First-principles data

Pd3Sn(100) (Pm-3m) on a ScPO4(110) (I4_1/amd) substrate by r²SCAN+rVV10 (remark: this method failed a lab check: work of separation) => work of separation per unit area 0.73 J/m^2
Ti2O3(11-20) (R-3c) on a MgO(100) (Fm-3m) substrate by r²SCAN+rVV10 (remark: this method failed a lab check: work of separation) => work of separation per unit area 1.07 J/m^2